Computed values

[HSE06] Nb2AlC (R-3m, No. 166), (0001) plane strained biaxially by +3%: volume per atom = 15.2 Å^3/atom
[HSE06] AlGaPBi (Cc, No. 9): volume per atom = 25.4 Å^3/atom